Simulation summary

According to r2SCAN-L, tungsten tetrachloride (C2/m, #12) has a volume of 24.5 Å³ per atom.
According to rVV10, Fe2B2O5 (P-1) has an energy of formation of -1.84 eV per atom.